First-principles data

| Formula | Space group | System | Functional | Remark | Result |
|---|---|---|---|---|---|
| amorphous Zr2Al2O7 | - | one He atom, at one cell's lowest site, centred 2.54 Å from the nearest atom of the undisturbed glass, closest contact He to O 2.57 Å, at rest | r2SCAN+rVV10 | a learned potential made the glass | Bader effective charge of helium -0.03 e; maximum displacement d<sub>max</sub> of any glass atom 0.04 Å; distortion energy of the glass matrix 0.01 eV |
| H-containing amorphous SiOCN (11 at.% H, simulated as Si<sub>40</sub>O<sub>40</sub>N<sub>18</sub>C<sub>10</sub>H<sub>14</sub>) | - | one He atom, at one cell's lowest site, centred 2.91 Å from the nearest atom of the undisturbed glass, closest contact He to H 2.92 Å, at rest | r2SCAN+rVV10 | the glass is a bond-switching model | Bader effective charge of helium -0.01 e; maximum displacement d<sub>max</sub> of any glass atom 0.01 Å; distortion energy of the glass matrix 0.00 eV |
| GeS<sub>2</sub> glass | - | one He atom, at one cell's lowest site, centred 3.74 Å from the nearest atom of the undisturbed glass, closest contact He to S 3.74 Å, at rest | r2SCAN+rVV10 | a learned potential made the glass | Bader effective charge of helium -0.01 e; maximum displacement d<sub>max</sub> of any glass atom 0.02 Å; distortion energy of the glass matrix 0.00 eV |
| porous organosilicate glass (SiCOH) with two methyl groups to three Si (modelled as Si27C18O45H54) | - | one He atom, at one cell's bottleneck, centred 2.55 Å from the nearest atom of the undisturbed glass, closest contact He to H 2.63 Å, at the transition state | r2SCAN+rVV10 | the glass is a bond-switching model | Bader effective charge of helium -0.01 e; maximum displacement d<sub>max</sub> of any glass atom 0.08 Å; distortion energy of the glass matrix 0.00 eV |
| amorphous SiO<sub>2</sub> (low density) | - | one He atom, at one cell's lowest site, centred 3.08 Å from the nearest atom of the undisturbed glass, closest contact He to O 3.09 Å, at rest | r2SCAN+rVV10 | the glass is a bond-switching model | Bader effective charge of helium 0.00 e; maximum displacement d<sub>max</sub> of any glass atom 0.01 Å; distortion energy of the glass matrix 0.00 eV |
| Ta | No. 229 | interstitial helium at a coherent (112) twin boundary, after sliding sideways from the ideal structure | r2SCAN meta-GGA | - | Bader charge on He at the most stable fault site -0.22 e; distance between helium and its closest atom at the energetically most favorable site in the fault 1.972 Å; net atomic charge of He from Bader analysis, far from the fault -0.22 e; d<sub>NN</sub>(He) far from the fault 1.992 Å; V<sub>rel</sub> (far from the fault) 5.8 Å³ |
| hydrogenated amorphous silicon nitride (SiN:H) with 20% H (modelled as Si44N62H26) | - | one He atom, at one cell's lowest site, centred 2.25 Å from the nearest atom of the undisturbed glass, closest contact He to H 2.29 Å, at rest | r2SCAN+rVV10 | the glass is a bond-switching model | Bader effective charge of helium -0.02 e; maximum displacement d<sub>max</sub> of any glass atom 0.05 Å; distortion energy of the glass matrix 0.00 eV |
| amorphous Nb2O5 | - | one He atom, at one cell's bottleneck, in a ring of 5 Nb and 5 O atoms, centred 2.15 Å from the nearest atom of the undisturbed glass, closest contact He to O 2.26 Å, at the transition state | r2SCAN+rVV10 | a learned potential made the glass | Bader effective charge of helium -0.02 e; maximum displacement d<sub>max</sub> of any glass atom 0.16 Å; distortion energy of the glass matrix 0.05 eV |
| Si<sub>3</sub>N<sub>4</sub> glass | - | one He atom, at one cell's lowest site, centred 2.38 Å from the nearest atom of the undisturbed glass, closest contact He to N 2.43 Å, at rest | r2SCAN+rVV10 | a learned potential made the glass | Bader effective charge of helium -0.04 e; maximum displacement d<sub>max</sub> of any glass atom 0.05 Å; distortion energy of the glass matrix 0.01 eV |
| NiSi | No. 62 | He hopping between interstitial positions, on the way He takes a site of Si and pushes that atom out, at the highest saddle for diffusion in three dimensions, He next to 2 Ni and 1 Si, host Si displaced off the lattice sites | r2SCAN meta-GGA | - | q<sub>Bader</sub>(He) -0.11 e; QTAIM atomic basin volume of He 4.2 Å³ |
| amorphous hydrogenated silicon carbide (a-SiC:H) containing 42 at.% hydrogen (Si<sub>40</sub>C<sub>44</sub>H<sub>60</sub> model) | - | one He atom, at one cell's bottleneck, in a ring of 14 Si and 14 C atoms, centred 1.23 Å from the nearest atom of the undisturbed glass, closest contact He to H 1.78 Å, at the transition state | r2SCAN+rVV10 | the glass is a bond-switching model | Bader effective charge of helium -0.03 e; maximum displacement d<sub>max</sub> of any glass atom 0.69 Å; distortion energy of the glass matrix 0.28 eV |
| CuAl<sub>2</sub> | No. 140 | He bound to the Al vacancy, He next to 9 Al and 4 Cu | r2SCAN meta-GGA | - | q<sub>Bader</sub>(He) -0.09 e; QTAIM atomic basin volume of He 6.6 Å³ |
| BPSG (Si<sub>28</sub>B<sub>6</sub>P<sub>4</sub>O<sub>75</sub> model, Si:B:P = 14:3:2) | - | one He atom, at one cell's lowest site, centred 2.97 Å from the nearest atom of the undisturbed glass, closest contact He to O 2.97 Å, at rest | r2SCAN+rVV10 | the glass is a bond-switching model | Bader effective charge of helium -0.01 e; maximum displacement d<sub>max</sub> of any glass atom 0.02 Å; distortion energy of the glass matrix 0.00 eV |
| amorphous AlN | - | one He atom, at one cell's bottleneck, in a ring of 4 Al and 4 N atoms, centred 1.69 Å from the nearest atom of the undisturbed glass, closest contact He to Al 1.80 Å, at the transition state | r2SCAN+rVV10 | a learned potential made the glass; bonds of the glass change; counted from a lower form of the glass | Bader effective charge of helium -0.10 e; maximum displacement d<sub>max</sub> of any glass atom 0.72 Å; distortion energy of the glass matrix 0.39 eV |
| ZrSiO<sub>4</sub> glass | - | one He atom, at one cell's bottleneck, in a ring of 3 Zr, 4 Si and 7 O atoms, centred 1.59 Å from the nearest atom of the undisturbed glass, closest contact He to O 2.08 Å, at the transition state | r2SCAN+rVV10 | a learned potential made the glass | Bader effective charge of helium -0.03 e; maximum displacement d<sub>max</sub> of any glass atom 0.50 Å; distortion energy of the glass matrix 0.36 eV |
| amorphous InGaZnO4 | - | one He atom, at one cell's lowest site, centred 2.49 Å from the nearest atom of the undisturbed glass, closest contact He to O 2.55 Å, at rest | r2SCAN+rVV10 | a learned potential made the glass | Bader effective charge of helium -0.03 e; maximum displacement d<sub>max</sub> of any glass atom 0.08 Å; distortion energy of the glass matrix 0.01 eV |
| carbon-doped oxide (SiCOH) with one CH3 for every three Si (amorphous Si<sub>30</sub>C<sub>10</sub>O<sub>55</sub>H<sub>30</sub> model) | - | one He atom, at one cell's lowest site, centred 3.09 Å from the nearest atom of the undisturbed glass, closest contact He to H 3.10 Å, at rest | r2SCAN+rVV10 | the glass is a bond-switching model | Bader effective charge of helium -0.01 e; maximum displacement d<sub>max</sub> of any glass atom 0.09 Å; distortion energy of the glass matrix 0.00 eV |
| ZnSe | No. 216 | interstitial helium at a coherent (111) twin boundary, a rotation twin, charge 0 | r2SCAN meta-GGA | - | Bader charge on He at the most stable fault site -0.06 e; distance between helium and its closest atom at the energetically most favorable site in the fault 2.591 Å; net atomic charge of He from Bader analysis, far from the fault -0.06 e; d<sub>NN</sub>(He) far from the fault 2.509 Å; V<sub>rel</sub> (far from the fault) 4.4 Å³ |
| Mo | No. 229 | He hopping between interstitial positions, at the highest saddle for diffusion in three dimensions, He next to 3 Mo | r2SCAN meta-GGA | - | q<sub>Bader</sub>(He) -0.18 e; QTAIM atomic basin volume of He 3.4 Å³ |
| TaN | No. 187 | He bound to the Ta vacancy, He next to 6 N and 8 Ta | r2SCAN meta-GGA | - | q<sub>Bader</sub>(He) -0.08 e; QTAIM atomic basin volume of He 5.3 Å³ |
| Al<sub>3</sub>O<sub>3</sub>N glass | - | one He atom, at one cell's bottleneck, in a ring of 5 Al, 1 N and 4 O atoms, centred 0.96 Å from the nearest atom of the undisturbed glass, closest contact He to Al 2.10 Å, at the transition state | r2SCAN+rVV10 | a learned potential made the glass; bonds of the glass change | Bader effective charge of helium -0.05 e; maximum displacement d<sub>max</sub> of any glass atom 1.61 Å; distortion energy of the glass matrix 0.77 eV; strain energy still stored in the matrix after removal of the gas species 0.59 eV |
| Ni | No. 225 | He in an interstitial position (He<sub>i</sub>), ferromagnetic, most stable site, He next to 4 Ni | RPBE | - | q<sub>Bader</sub>(He) -0.12 e; QTAIM atomic basin volume of He 3.6 Å³; He site moment, m(He) 0.01 Bohr magnetons; Δμ<sub>tot</sub> relative to the defect-free crystal -0.5 Bohr magnetons |
| Si<sub>4</sub>O<sub>5</sub>N<sub>2</sub> glass | - | one He atom, at one cell's bottleneck, in a ring of 6 Si, 1 N and 5 O atoms, centred 2.13 Å from the nearest atom of the undisturbed glass, closest contact He to O 2.27 Å, at the transition state | r2SCAN+rVV10 | a learned potential made the glass | Bader effective charge of helium -0.02 e; maximum displacement d<sub>max</sub> of any glass atom 0.16 Å; distortion energy of the glass matrix 0.06 eV |
| Si<sub>2</sub>N<sub>2</sub>O glass | - | one He atom, at one cell's bottleneck, in a ring of 6 Si, 5 N and 1 O atoms, centred 1.97 Å from the nearest atom of the undisturbed glass, closest contact He to O 2.09 Å, at the transition state | r2SCAN+rVV10 | a learned potential made the glass | Bader effective charge of helium -0.04 e; maximum displacement d<sub>max</sub> of any glass atom 0.13 Å; distortion energy of the glass matrix 0.09 eV |
| Rh | No. 225 | one helium atom captured by a single vacancy, He next to 12 Rh | r2SCAN meta-GGA | - | q<sub>Bader</sub>(He) -0.09 e; QTAIM atomic basin volume of He 5.1 Å³ |
| Si | Fd-3m | interstitial He at the intrinsic stacking fault on (111), charge 0 | r2SCAN (VASP) | - | Bader charge on He at the most stable fault site -0.1 e; minimum He–Si separation for the most stable site within the fault 2.550 Å; net atomic charge of He from Bader analysis, far from the fault -0.1 e; shortest nearest-neighbour distance d(He–Si) at a site remote from the fault 2.401 Å; V<sub>rel</sub> (far from the fault) 4.2 Å³ |